[r²SCAN] N-vacancy defect near the interface between Al2O3 and Al0.25Ga0.75N(0001), in Al0.25Ga0.75N, 6.1 Å from interface 2 (Al0.25Ga0.75N (000-1), N face, against Al2O3), 4 Ga neighbours (remark: one site in one model; a metastable level in HSE06; the same calculation in HSE06 missed its lab check): transition level above valence band of Al0.25Ga0.75N (+2/+1) = 0.43 eV, transition level above valence band of Al0.25Ga0.75N (+1/0) = 2.69 eV, transition level above valence band of Al0.25Ga0.75N (0/-1) = 2.78 eV